Computed values

Ru(0001), with a quarter layer of O in hcp hollows (2×2), surface Ru atom (bonded to 9 Ru, and to S of the adsorbate; 1.2 Å below the adsorbate-free surface's top heavy atom) beside intact adsorbed thiophene, coverage 0.99 per nm² by RPBE ΔSCF on r2SCAN+rVV10 geometries (remark: its lab check passed, but had no case like this; partly dissociated, with a bond stretched by over 18%; a bond of the surface opens) -> Ru 3d5/2 binding energy (referenced to the Fermi level, calibrated to one measured line) 279.87 eV, ΔBE(Ru 3d5/2) vs. the substrate peak -0.13 eV